We ran r2SCAN on Hf₂AlN MAX phase and found that its mass density is 10.59 g/cm3, its energy above the convex hull of competing phases is 34 meV atom⁻¹ and its electronic density of states at the Fermi level N(EF) is 0.32 per eV per atom.